Simulation summary

Ga6P4SbAs [Cm, monoclinic]; PBEsol; volumetric mass density 4.707 g/cm3; mean nearest-neighbour (NN) spacing 2.381 Å; a-axis lattice constant 6.835 Å; lattice parameter b 11.84 Å; lattice parameter c 6.834 Å; cell angle beta (conventional cell) 109.5 °
Sn2GeTe3S2Se [P3m1, trigonal]; PBE+D3(BJ); volumetric mass density 6.200 g/cm3; mean nearest-neighbour (NN) spacing 2.777 Å; a-axis lattice constant 3.966 Å; lattice parameter c 16.44 Å; avg. NN distance at the Ge site (6 neighbors) 2.728 Å
SnN [Fm-3m, cubic]; PBEsol; volumetric mass density 7.795 g/cm3; mean nearest-neighbour (NN) spacing 2.418 Å; a-axis lattice constant 4.836 Å; avg. NN distance at the Sn site (6 neighbors) 2.418 Å
TiY2Ge2 [P4/mbm]; PBE; volumetric mass density 5.633 g/cm3; mean nearest-neighbour (NN) spacing 2.772 Å; a-axis lattice constant 7.166 Å; lattice parameter c 4.258 Å; avg. NN distance at the Ti site (4 neighbors) 2.813 Å
thortveitite-type calcium pyroarsenate; PBEsol; volumetric mass density 3.570 g/cm3; mean nearest-neighbour (NN) spacing 1.810 Å; a-axis lattice constant 7.052 Å; lattice parameter b 9.338 Å; lattice parameter c 4.931 Å; cell angle beta (conventional cell) 101.5 °
ZnCdGa4Se8 [C2, monoclinic]; PBEsol; volumetric mass density 5.291 g/cm3; mean nearest-neighbour (NN) spacing 2.420 Å; a-axis lattice constant 7.881 Å; lattice parameter b 10.93 Å; lattice parameter c 7.933 Å; cell angle beta (conventional cell) 90.29 °
Pb2ZrSnO6 [I4mm, tetragonal]; PBEsol; volumetric mass density 8.511 g/cm3; mean nearest-neighbour (NN) spacing 2.140 Å
CdHg5S6 [Pm]; PBE; volumetric mass density 6.766 g/cm3; mean nearest-neighbour (NN) spacing 2.586 Å; a-axis lattice constant 7.321 Å; lattice parameter b 4.232 Å; lattice parameter c 10.36 Å; cell angle beta (conventional cell) 90.05 °
cubic yttria [Ia-3, cubic], (001) in-plane biaxial strain of +1.2%; r2SCAN; volumetric mass density 4.963 g/cm3; mean nearest-neighbour (NN) spacing 2.261 Å; minimum first-shell coordination distance d_min of Y 2.255 Å; longest Y bond length in the first coordination shell 2.348 Å; out-of-plane strain ε⊥ for the (001) orientation -1.231 %; vs observed: unstrained Y2O3 (cubic, Ia-3): density 5.03 g/cm³ (X-ray density)
niobium monoxide [Pm-3m, cubic], (001) in-plane biaxial strain of +1%; PBEsol; volumetric mass density 7.250 g/cm3; mean nearest-neighbour (NN) spacing 2.097 Å; minimum first-shell coordination distance d_min of Nb 2.088 Å; longest Nb bond length in the first coordination shell 2.117 Å; out-of-plane strain ε⊥ for the (001) orientation -0.365 %; vs observed: unstrained NbO (Pm-3m): density 7.3 g/cm³ (X-ray)
ZnMn2Se4 [Fd-3m, cubic], (001) in-plane biaxial strain of +1.2%; PBE; volumetric mass density 5.314 g/cm3; mean nearest-neighbour (NN) spacing 2.509 Å; minimum first-shell coordination distance d_min of Se 2.490 Å; longest Se bond length in the first coordination shell 2.595 Å; out-of-plane strain ε⊥ for the (001) orientation -1.760 %
BiNbSe4 [P-4m2]; PBEsol; volumetric mass density 6.934 g/cm3; mean nearest-neighbour (NN) spacing 2.715 Å; a-axis lattice constant 4.579 Å; lattice parameter c 7.056 Å; avg. NN distance at the Bi site (4 neighbors) 2.857 Å
CaSrZr2O6 [Cmmm]; r2SCAN; volumetric mass density 4.947 g/cm3; mean nearest-neighbour (NN) spacing 2.181 Å; a-axis lattice constant 8.058 Å; lattice parameter b 8.125 Å; lattice parameter c 4.164 Å; avg. NN distance at the Ca site (12 neighbors) 2.900 Å
CsCl-type TiCo; PBE (remark: doubtful); volumetric mass density 6.778 g/cm3; mean nearest-neighbour (NN) spacing 2.571 Å; a-axis lattice constant 2.969 Å; avg. NN distance at the Co site (8 neighbors) 2.571 Å; vs observed: a = 2.993 Å (B2)
SrAu2As2 [P4/nmm, tetragonal]; PBE; volumetric mass density 9.190 g/cm3; mean nearest-neighbour (NN) spacing 2.796 Å; a-axis lattice constant 4.609 Å; lattice parameter c 10.74 Å; mean first-shell distance ⟨R⟩ for the Au site 2.686 Å
Cd2C [Fm-3m, cubic]; PBEsol; volumetric mass density 8.100 g/cm3; mean nearest-neighbour (NN) spacing 2.508 Å; a-axis lattice constant 5.791 Å; avg. NN distance at the Cd site (4 neighbors) 2.508 Å
CdZnSSe [R3m, rhombohedral]; PBEsol; volumetric mass density 5.109 g/cm3; mean nearest-neighbour (NN) spacing 2.428 Å; a-axis lattice constant 4.032 Å; lattice parameter c 80.00 Å; avg. NN distance at the Cd site (4 neighbors) 2.545 Å
VWSe2S2 [P3m1]; rev-vdW-DF2; volumetric mass density 6.766 g/cm3; mean nearest-neighbour (NN) spacing 2.430 Å; a-axis lattice constant 3.248 Å; lattice parameter c 12.27 Å; avg. NN distance at the W site (6 neighbors) 2.496 Å
Sn2S2SeTe [P3m1, trigonal]; PBE+D3(BJ); volumetric mass density 5.576 g/cm3; mean nearest-neighbour (NN) spacing 2.705 Å; a-axis lattice constant 3.791 Å; avg. NN distance at the Sn site (6 neighbors) 2.724 Å
MgZnS2 [Cm, monoclinic]; r2SCAN; volumetric mass density 3.030 g/cm3; mean nearest-neighbour (NN) spacing 2.364 Å; a-axis lattice constant 6.781 Å; lattice parameter b 11.74 Å; lattice parameter c 6.350 Å; cell angle beta (conventional cell) 90.01 °
cobalt monogermanide [Pm-3m, cubic]; PBEsol; volumetric mass density 9.111 g/cm3; mean nearest-neighbour (NN) spacing 2.497 Å; a-axis lattice constant 2.884 Å; avg. NN distance at the Ge site (8 neighbors) 2.497 Å; vs observed: CoGe (Ni3Sn4 type, C2/m): density 8.24 g/cm³ (pycnometric)
NaSc2AgO4 [C2/m]; PBE; volumetric mass density 4.700 g/cm3; mean nearest-neighbour (NN) spacing 2.182 Å; a-axis lattice constant 11.65 Å; lattice parameter b 3.226 Å; lattice parameter c 5.543 Å; cell angle beta (conventional cell) 105.1 °
BaSrZrTiO6 [F-43m, cubic], (001) in-plane biaxial strain of +1%; r2SCAN; volumetric mass density 5.607 g/cm3; mean nearest-neighbour (NN) spacing 2.170 Å; minimum first-shell coordination distance d_min of O 1.959 Å; longest O bond length in the first coordination shell 2.110 Å; out-of-plane strain ε⊥ for the (001) orientation -0.568 %
TaPtS4 [P2/m, monoclinic]; PBE+D3(BJ); volumetric mass density 7.316 g/cm3; mean nearest-neighbour (NN) spacing 2.425 Å; a-axis lattice constant 5.487 Å; lattice parameter b 3.495 Å; lattice parameter c 5.970 Å; cell angle beta (conventional cell) 90.47 °
ZrTiC2 [R-3m, rhombohedral]; PBEsol; volumetric mass density 5.971 g/cm3; mean nearest-neighbour (NN) spacing 2.223 Å; a-axis lattice constant 3.184 Å; lattice parameter c 15.50 Å; minimum pair distance r_min around Ti sites 2.199 Å
SrNi2As2 [P4/nmm, tetragonal]; PBEsol; volumetric mass density 7.015 g/cm3; mean nearest-neighbour (NN) spacing 2.558 Å; a-axis lattice constant 4.186 Å; lattice parameter c 9.585 Å; mean first-shell distance ⟨R⟩ for the Ni site 2.407 Å
Zr3Ta3Al2C4 [P3m1]; r2SCAN; volumetric mass density 8.749 g/cm3; mean nearest-neighbour (NN) spacing 2.357 Å; a-axis lattice constant 3.225 Å; lattice parameter c 19.35 Å; avg. NN distance at the Zr site (3 neighbors) 2.254 Å
SiTa [I-4m2, tetragonal]; PBE; volumetric mass density 10.25 g/cm3; mean nearest-neighbour (NN) spacing 2.540 Å; a-axis lattice constant 4.877 Å; lattice parameter c 2.847 Å; avg. NN distance at the Ta site (6 neighbors) 2.642 Å
CdBe4S4Te [R3m]; PBE; volumetric mass density 3.636 g/cm3; mean nearest-neighbour (NN) spacing 2.186 Å; a-axis lattice constant 3.398 Å; lattice parameter c 55.41 Å; avg. NN distance at the Be site (4 neighbors) 2.119 Å
Ni4SiGe [P-6m2, hexagonal]; PBE; volumetric mass density 8.079 g/cm3; mean nearest-neighbour (NN) spacing 2.354 Å; a-axis lattice constant 3.972 Å; lattice parameter c 5.048 Å; mean first-shell distance ⟨R⟩ for the Ni site 2.563 Å
Hf2SeTe3 [P3m1, trigonal]; r2SCAN+rVV10; volumetric mass density 7.649 g/cm3; mean nearest-neighbour (NN) spacing 2.829 Å; a-axis lattice constant 3.836 Å; lattice parameter c 13.95 Å; avg. NN distance at the Hf site (6 neighbors) 2.848 Å
AuIn3 [P63/mmc, hexagonal]; PBEsol; volumetric mass density 9.660 g/cm3; mean nearest-neighbour (NN) spacing 2.923 Å; a-axis lattice constant 6.936 Å; lattice parameter c 4.468 Å; minimum pair distance r_min around Au sites 2.923 Å